Simulation summary

We ran DFT-r2SCAN on the $\mathrm{Co_{Pt}}$ defect (site 1 of 2) in YRh$_2$Pt (space group C2/m) (1 in 9) and found that its substitution energy E$_{sub}$ is 1.6 eV.

We ran DFT-r2SCAN on the neutral $\mathrm{V_{Sc}}$ defect (4-fold site) in La$_3$YSc$_2$O$_9$ (space group Cm) (45-atom cell) and found that its net spin magnetisation per cell is 1 μ_B and its maximum local spin moment is 0.559 μ_B.

We ran DFT-PBEsol on AlB2-type thorium disilicide (11$\bar{2}$0) (12.3 Å film) and found that its electron work function is 3.7 eV.

We ran mTASK on BeCd4Se4S (space group I-4) and found that its m$_e$* is 0.19 m₀.

When the $\mathrm{Cd_{Cu}}$ defect (next to 6 Hf and 3 Zn) in HfCuZn (space group P31m) (1 in 9) is calculated with DFT-r2SCAN, the lattice parameter a is 6.766 angstrom, the length of lattice vector c is 3.626 angstrom, the ⟨d⟩ from the doped site to its 9 NNs is 2.780 angstrom and the change in average atomic volume is 2.344 %.

We ran HISS on a (100) thin film of Ti$_2$Nb$_3$Ru$_5$ (about 13 Å thick ({211} on the underlying cubic axes), with Al for the outermost Ru) and found that its theoretical E$_{gap}$ is 0.0 eV.

When the (110) surface of Mg4GaSn5 (space group P4/mmm) (4.7 Å film) is calculated with DFT-HSE06 (remark: doubtful: it includes the strain energy of another functional's geometry), the E$_{surf}$ is 0.5 J m-2.

When In$_2$GeS (110) (space group I$\bar{4}$2d) (6.3 Å film) is calculated with DFT-HSE06, the E$_{surf}$ is 0.5 J m-2.

We ran DFT-HSE06 on the (100) surface of FePdNi (space group I4mm) (6.5 Å film) and found that its theoretical E$_{gap}$ is 0.0 eV.

When the neutral $\mathrm{V_{Cu}}$ defect in CuInCl$_4$ (space group I$\bar{4}$) (30-atom cell) is calculated with AM05, the net spin magnetisation per cell is 1 μ_B and the maximum local spin moment is 0.187 μ_B.

We ran HISS on the $\mathrm{In_{W}}$ defect (6-fold site) in pentatungsten trisilicide (space group C2/c) (1 in 20) and found that its mean density of states in a window of roughly ±0.4 eV centred on E$_F$ is 0.409 states/eV per atom.

When Cs$_3$KH$_4$S$_2$Se$_2$ (space group P1) is calculated with r2SCAN+D3(BJ) (remark: doubtful: it includes the strain energy of another functional's geometry), the formation energy is -0.9 eV/atom.